First-principles data

Calculations on Pb replacing Zn (PbZn) in zinc monoxide (charge +1, spin 1/2, about C3v symmetry, nucleus: Zn with 4 O at 1.94 to 2.00 Å, 3.34 Å from the atom with the most spin, mean of 6 alike) with HSE06 (remark: the isotropic part lacks core polarization) yield a principal ⁶⁷Zn hyperfine value (smallest in size) of -1.00 MHz, a principal ⁶⁷Zn hyperfine value (middle in size) of -1.66 MHz and a principal ⁶⁷Zn hyperfine value (largest in size) of -1.72 MHz.